Calculated properties

- Cs2AgBiCl6 double perovskite (Fm-3m): r²SCAN density 4.17 g/cm³, energy above competing phases -18 meV/atom, cohesive energy 3.02 eV/atom
- ZnTaO₃ (No. 2): r²SCAN energy of formation -2.39 eV per atom